TlAuBr2 in C2/m
functional: r2SCAN+rVV10
electron effective mass for density of states calculations: 0.84 m₀
N_C (300 K): 1.9e+19 cm^-3
gap to the next-higher conduction band: 1.49 eV
effective hole mass: 0.82 m₀
hole density-of-states effective mass: 1.5 m₀
300 K effective density of valence-band states N_V: 4.8e+19 cm^-3

orthorhombic SrAlP in Pnma, no. 62
functional: DFT (r2SCAN)
bulk modulus: 56 GPa

CaAg2Sn3 in Immm
functional: DFT (r2SCAN)
4d-projected electron count per Ag site in the occupied bands: 9.8
centroid of the occupied Ag 4d PDOS (E_F = 0): -5.22 eV
5s-projected electron count per Sn site in the occupied bands: 1.7
centroid of the occupied Sn 5s PDOS (E_F = 0): -7.13 eV
5p-projected electron count per Sn site in the occupied bands: 2.9
centroid of the occupied Sn 5p PDOS (E_F = 0): -2.96 eV

cubic HfTiMnIr in F-43m, no. 216
functional: DFT (r2SCAN)
5d-projected electron count per Hf site in the occupied bands: 3.1
centroid of the occupied Hf 5d PDOS (E_F = 0): -3.15 eV
3d-projected electron count per Ti site in the occupied bands: 2.8
centroid of the occupied Ti 3d PDOS (E_F = 0): -2.54 eV
3d-projected electron count per Mn site in the occupied bands: 6.0
centroid of the occupied Mn 3d PDOS (E_F = 0): -1.49 eV

Co3B in Cmcm
functional: DFT (r2SCAN)
EFG V_zz (B): 0.12 ×10²¹ V/m²
asymmetry parameter of the electric field gradient at B: 0.12
magnitude of C_Q(B): 0.114 MHz
frequency of the uppermost B NQR line: 0.057 MHz

monoclinic Cr₂P₃ in C2/m, no. 12
functional: DFT (r2SCAN)
average Bader volume of Cr: 9.7 Å3
average Bader volume of P: 17.8 Å3

BaCo2Ga6Al3 in P6/mmm
functional: DFT (r2SCAN)
real relative permittivity (n² − k²) at 633 nm: 4.5
imaginary relative permittivity (2nk) at 633 nm: 37

tetragonal La₅Ga₂Sb in I4/mcm, no. 140
functional: DFT (r2SCAN)
plasma energy ħω_p: 1.68 eV
rms Fermi velocity ⟨v_F²⟩^(1/2): 2.09 ×10⁵ m/s
ρλ: 39.6 ×10⁻¹⁶ Ω m²
minimum plasma energy ħω_p: 1.56 eV
largest principal value of ω_p: 1.91 eV
product of bulk resistivity and mean free path (ρ_0λ) along the optimal axis: 32.0 ×10⁻¹⁶ Ω m²

orthorhombic GdRuO₃ in Pnma, no. 62
functional: DFT (r2SCAN)
44 component of the elastic stiffness tensor in Voigt notation: 48.0 GPa
55 component of the elastic stiffness tensor in Voigt notation: 105 GPa
66 component of the elastic stiffness tensor in Voigt notation: 86.2 GPa

LaIr2Si4 in Pnma
functional: DFT (r2SCAN)
shortest Ir–Si distance: 2.46 Å
shortest La–Si distance: 2.93 Å

orthorhombic Ni₁₂ZnB₅ in Immm, no. 71
functional: DFT (r2SCAN)
unscreened Drude plasma frequency ħω_p: 2.40 eV
unscreened plasma energy (minimum over polarisation directions): 2.12 eV
lowest volume plasmon energy E_p: 20.15 eV
LSPR quality factor −ε′/ε″ (λ = 633 nm): 0.31
total solar absorptance of an opaque surface: 36 %
visible light transmittance of a 10 nm film: 21 %

orthorhombic Pt₃Cu₃Al₂ in Pmmm, no. 47
functional: DFT (r2SCAN)
unscreened Drude plasma frequency ħω_p: 4.84 eV
unscreened plasma energy (minimum over polarisation directions): 3.81 eV
lowest volume plasmon energy E_p: 18.19 eV
LSPR quality factor −ε′/ε″ (λ = 633 nm): 0.43
total solar absorptance of an opaque surface: 36 %
visible light transmittance of a 10 nm film: 26 %

tetragonal NaAcTc₂O₈ in I-4, no. 82
functional: r2SCAN shifted to the HSE06 gap
long-wavelength index of refraction: 2.15
optical permittivity ε_opt: 4.62
optical constant n at 589 nm: 1.98
long-wavelength birefringence: 0.093
optical birefringence at 589 nm: 0.293
lowest photon energy with direct absorption coefficient α_dir ≥ 1 μm⁻¹: 1.79 eV

monoclinic Y₃Zn₂Si₄ in C2/m, no. 12
functional: DFT (r2SCAN)
11 component of the elastic stiffness tensor in Voigt notation: 183 GPa
12 component of the elastic stiffness tensor in Voigt notation: 54.3 GPa
13 component of the elastic stiffness tensor in Voigt notation: 41.1 GPa
22 component of the elastic stiffness tensor in Voigt notation: 207 GPa
23 component of the elastic stiffness tensor in Voigt notation: 58.3 GPa
33 component of the elastic stiffness tensor in Voigt notation: 201 GPa

Fe2AlSi in P4/mmm
functional: DFT (r2SCAN)
average volume per atom: 10.8 A^3/atom

orthorhombic TiVSe₂I₂ in Imm2, no. 44
functional: r2SCAN+rVV10
onset of opposite-spin states below the top of the valence band: 0.78 eV
energy of the other spin channel's band edge above the conduction band minimum: 0.34 eV